CoSn6Sb in C2/m, no. 12 by r²SCAN => unscreened plasma frequency 2.43 eV, rms band velocity at the Fermi level 4.30 ×10⁵ m/s, electrical resistivity times electron MFP 39.6 ×10⁻¹⁶ Ω m², smallest principal plasma frequency 2.19 eV, highest plasma frequency ω_p in any direction 2.71 eV, product of bulk resistivity and mean free path (ρ_0λ) along the optimal axis 31.8 ×10⁻¹⁶ Ω m²